{"compound": "Si3H8 on the Si-terminated tetragonal MoSi2(112) surface at an initial F coverage of 14.5 atoms/nm²", "system": "surface cell area 1.24 nm²", "method": "optB88-vdW//rev-vdW-DF2", "remark": "the same calculation in rev-vdW-DF2 missed its lab check on clean surfaces; the surface itself rearranges; the layer rearranges into a lower form than its reference; may include a further rebuilding of the surface", "energy of adsorption (negative = exothermic) [eV]": -0.78, "ΔΔE_ads vs. clean surface (positive = weaker binding) [eV]": -0.14}
{"compound": "C on Si's site near the interface of SiO2 on 4H-SiC(1-100)", "system": "0.3 Å into the amorphous SiO2 from interface 1, at a site bonded to 1 C + 3 O", "method": "HSE06", "remark": "one site in one model; involves a charge that breaks a bond of the interface's own; this method missed its lab check", "C-13 Fermi-contact coupling constant of the atom with the highest spin density, charge state -1 [MHz]": 156.3}
{"compound": "wurtzite-phase Al0.67Sc0.33N(0001) layer between two platinum (111) contacts held at the same potential", "system": "8 cation planes thick, ordered alloy with zigzag chains of the rarer cation, fcc Pt strained to fit the film, abrupt single-domain model, with Ta in place of the metal of the electrode's first plane at its top interface, at the top electrode", "method": "LDA on r2SCAN+rVV10 geometries", "remark": "the same calculation in r2SCAN+rVV10 missed its lab check; an electrode reconstructed; includes any change in the interface's bonding", "n-type Schottky barrier for P away from the electrode relative to P toward it [eV]": -0.89}
{"compound": "TaBr* dissociation to Ta* + Br* on Si-terminated TaSi2(10-12) at a preadsorbed Cl density of 3.9 nm⁻²", "system": "surface cell area 1.53 nm²", "method": "harmonic transition-state theory on optB88-vdW//rev-vdW-DF2", "remark": "the same calculation in rev-vdW-DF2 missed its lab check on clean surfaces' barriers; the layer rearranges into a higher form than its reference, and a lower one may exist; only an estimate, as no saddle converged", "base-10 logarithm of the forward reaction rate constant in s⁻¹ at 200 °C": -7.5, "base-10 logarithm of the forward reaction rate constant in s⁻¹ at 300 °C": -4.1, "base-10 logarithm of the forward reaction rate constant in s⁻¹ at 400 °C": -1.7}
{"compound": "Si0.5Ge0.5(100)(2×1) with two H per dimer (one on each atom)", "system": "etch step F2(g) → F (on a further Ge and a further Si) + F (on the site's own Si), with the surface's Ge-Si parted (the first reaction of F2 near the Si-Ge dimer bond of (*GeH)(*Si)2SiH), at a site with one Si that starts bonded to H at 1.49, Si at 2.35, Si at 2.36 and Ge at 2.46 Å, 1.22 nm² cell", "method": "HSE06-D3(BJ)//r2SCAN+rVV10", "remark": "its k-points omit Γ, so the gap may be too wide; one random arrangement of the alloy", "computed thin-slab bandgap (before the etch step, surface states included) [eV]": 2.07, "E_HOMO − E_vac of the slab before reaction [eV]": -5.26, "energy of the lowest unoccupied state of the initial slab, referenced to vacuum [eV]": -3.19, "computed gap between the highest occupied and lowest unoccupied levels of the thin slab with adsorbed products, including surface states [eV]": 1.52}
{"compound": "homogeneous gas-phase silylation step Ti(CH3)Cl3 + Si2Cl6 → Ti(SiCl3)Cl3 + SiCl3CH3", "method": "PW6B95-D3(BJ)//ωB97X-D3(BJ)", "remark": "not checked against measurements", "heat of reaction ΔH at 298 K [kJ/mol]": -23.8}
{"compound": "(101) surface of α-cristobalite SiO2 with 4.9 Q³ silanols/nm²", "system": "loss peak (mostly the O-H stretch of weakly hydrogen-bonded OH bonded to Si; the higher in wavenumber of 2 such) in the infrared difference spectrum (after less before, reacting groups only, field normal to the surface, 20 cm-1 line width) of the step O-H* + Ir(MeCp)(chd) → O-Ir(chd)* + MeCpH (chd = 1,3-cyclohexadiene), cell area 1.6 nm²", "method": "r2SCAN+rVV10", "remark": "not checked against measurements; the product may have lower forms", "lost infrared intensity, normalised to one cell and quoted for a single line of matching height [km/mol]": 3.9}
{"compound": "nitrogen-doped 2H-MoTe2 (P63/mmc) at a doping concentration of 1.6×10²¹ cm⁻³ (6.25% of Te sites)", "system": "layered bulk, neutral dopants in a periodic supercell, undoped r2SCAN+rVV10 lattice parameters, without SOC", "method": "r2SCAN on r2SCAN+rVV10 geometries", "remark": "not checked against measurements", "computed average second-lowest impurity-band energy in the gap above the valence-band edge [eV]": 1.10, "computed onset of the second-lowest impurity band in the band gap above the VBM [eV]": 0.79, "computed second-lowest in-gap impurity-band top, E − E_VBM [eV]": 1.27, "fractional occupancy of the second-lowest impurity band within the band gap [%]": 0.0, "share on N of the second-lowest impurity band in the gap [%]": 0.0, "N neighbor projection of the second-lowest in-gap impurity band [%]": 77}
{"compound": "amorphous ternary oxide containing indium and zinc in a mole ratio of 2 to 1", "system": "In atom (with a share of the trapped electrons; neighbours O at 2.13, 2.15, 2.25 and 2.25 Å; nearest metal In at 2.81 Å; 1.94 Å from the defect) at an O vacancy holding one H (charge -1; as H on metal; the missing O was bonded to 3 In and 1 Zn; nearest metals In at 1.9 Å, In at 2.1 Å, In at 2.6 Å, Zn at 2.7 Å and In at 2.9 Å)", "method": "r2SCAN", "remark": "a learned potential made the glass; it may ionize in a larger cell; metals trap two of the electrons, and in HSE06 such forms are almost never as stable as charge +1", "s-electron gain inside the atomic sphere vs. the same atom with no defect": 0.10}
{"compound": "Ni3Si", "space_group": "Pm-3m, cubic", "system": "migration of the cobalt interstitial", "method": "PBEsol on r2SCAN geometries", "remark": "not checked against measurements", "in-plane migration barrier, (010) plane [eV]": 0.32, "migration barrier in all three dimensions [eV]": 1.55, "formation energy of the highest transition state for Co migration, referenced to bulk Co [eV]": 4.28}
{"compound": "IrSi", "space_group": "Pnma, orthorhombic", "system": "migration of the helium interstitial, the diffusing helium pushes a host silicon atom off its site and takes its place along the way", "method": "r2SCAN", "remark": "not checked against measurements; one hop wasn't confirmed by a DFT saddle, so a barrier may be higher", "migration energy for three-dimensional diffusion excluding zero-point energy [eV]": 1.57, "zero-point-corrected energy barrier to three-dimensional migration [eV]": 1.50}
{"compound": "amorphous ternary oxide containing indium and gallium in a mole ratio of 1 to 5", "system": "Ga atom (bonded to 5 O; 3.95 Å from the defect) at an O vacancy holding one H (charge -1; as H on metal; the missing O was bonded to 1 In and 2 Ga; nearest metals Ga at 1.3 Å, Ga at 2.0 Å, In at 2.2 Å, Ga at 3.5 Å and Ga at 3.6 Å)", "method": "HSE06 on r2SCAN geometries", "remark": "such values missed their lab check; a learned potential made the glass; metals trap two of the electrons, and in HSE06 such forms are almost never as stable as charge +1", "⁷¹Ga C_Q [MHz]": 14.3}
{"compound": "Os", "space_group": "P63/mmc", "system": "dissolved Fe", "method": "RPBE on r2SCAN geometries", "remark": "the same calculation in r2SCAN missed its lab check on differences between solutes", "equilibrium vacancy-mechanism diffusion activation energy Q, measured from its lowest-energy site [eV]": 5.72}
{"compound": "Si", "system": "Si_i–Au_Si, spin-polarized, total moment 0 μB at charge state +1 and 1 μB at charge state 0", "method": "HISS", "remark": "it has rearranged away from the named sites; one charge is never the lowest (negative U); from an extrapolated curve; such values missed their lab check", "reorganization energy in charge state 0, from the optimized geometry of charge state +1 [eV]": 0.16}
{"compound": "MoS2", "system": "PKA on the Mo sublattice, 2H, PKA with 6 S neighbours, 150 atoms, T = 0 K, r2SCAN+rVV10 lattice, ≈3° from the reverse of one bond vector, 42° from the closest bond vector, θ_c = 47°, passing 1.3 Å from the S atom 3.8 Å ahead, one run with E_PKA = 27.1 eV", "method": "r2SCAN molecular dynamics", "potential energy relative to the perfect crystal at 70.64 fs [eV]": 19.22, "potential energy relative to the perfect crystal at 102.08 fs [eV]": 16.14, "potential energy relative to the perfect crystal at 153.01 fs [eV]": 20.20, "potential energy relative to the perfect crystal at 230.19 fs [eV]": 17.99, "potential energy relative to the perfect crystal at 340.29 fs [eV]": 16.52, "potential energy relative to the perfect crystal at 509.79 fs [eV]": 14.66}
{"compound": "TiAl3", "space_group": "I4/mmm, tetragonal", "system": "migration of the helium interstitial, along the fastest diffusion direction, in the (001) plane", "method": "PBEsol + harmonic transition-state theory on rescaled r2SCAN geometries and vibrations", "remark": "not checked against measurements; most of the impurity would be trapped at vacancies, so a measured diffusivity would be lower", "log10 of the diffusion coefficient in m²/s at 100 °C": -15.2, "log10 of the diffusion coefficient in m²/s at 400 °C": -10.7, "log10 of the diffusion coefficient in m²/s at 800 °C": -8.5, "activation energy for diffusion from the Arrhenius slope at 400 °C [eV]": 0.76, "log10 of the diffusion pre-exponential factor D_0 (m²/s) at 400 °C": -4.9}